{"compound": "ZnSnO3 glass", "system": "one H2O molecule, at one cell's bottleneck, in a ring of 3 Sn, 2 Zn and 5 O atoms, centred 1.67 Å from the nearest atom of the undisturbed glass, closest contact H to O 1.27 Å", "method": "r2SCAN+rVV10", "remark": "not checked against measurements; a learned potential made the glass; bonds of the glass change; for the intact gas, which may also react with the glass; the energy may include a settling of the glass; a lower site may be missing", "diffusion barrier (highest point on the lowest-barrier path through the glass, relative to the lowest-energy site) [eV]": 3.14}